- Ag in Fm-3m, substitutional In-Pt pair (both on Ag sites), 108-site supercell, 5.03 Å apart, on lattice sites 5.03 Å apart, sharing 2 host neighbours: r2SCAN closest Pt-Ag contact 2.88 angstrom, distance of the platinum atom from its nominal lattice position 0.01 angstrom